DFT results

The (001) surface of diamond-cubic Ge in Fd-3m (10.0 Å film, hydrogen-capped) was studied in RPBE, where its electron affinity equals 3.97 eV.
The (110) face of stishovite (SiO<sub>2</sub>) (slab thickness = 8.8 Å) was studied in PBE+D3(BJ), where its electron affinity equals 4.03 eV. In experiments on SiO2 (phase not stated), the electron affinity is 0.9 eV.
The (110) face of zincblende CdSe (slab thickness = 8.6 Å) was studied in PBE+D4, where its electron affinity equals 4.34 eV. As measured, CdSe (hexagonal, P63mc) has an electron affinity of 4.95 eV.
Within RPBE, the (110) face of zincblende GaAs (slab thickness = 14.1 Å) is found to have an electron affinity of 3.98 eV. As measured, it has an electron affinity of 4.07 eV (single crystal, (110) face, photoelectric threshold minus gap).
The (10-10) face of wurtzite InP (slab thickness = 7.3 Å) was studied in PBE, where its electron affinity equals 4.04 eV. Measurements on InP (F-43m) find an electron affinity of 4.4 eV (approximate value).
The (111) face of vacancy-ordered double perovskite Cs<sub>2</sub>SnCl<sub>6</sub> (slab thickness = 17.9 Å) was studied in r2SCAN, where its electron affinity equals 3.81 eV.
The (100) surface of GeSiO4 in P-421m (4.3 Å film) was studied in HSE06@PBE, where its electron affinity equals 5.12 eV.
Within rSCAN, a two-dimensional structure of Tl<sub>2</sub>O is found to have an electron affinity of 3.83 eV.
The (010) surface of LiPbOI in C2/m (10.1 Å film) was studied in PBE, where its electron affinity equals 3.07 eV.
Within PBEsol, the (001) face of pyrite-type HAlO<sub>2</sub> (slab thickness = 11.9 Å) is found to have an electron affinity of 2.75 eV.
The (010) surface of Al2AsP in Pmc21 (6.8 Å film) was studied in r2SCAN, where its electron affinity equals 3.91 eV.
A sheet of 1T-PtSe2 in P-3m1 (2 layers) was studied in PBE+D3(BJ), where its electron affinity equals 4.57 eV.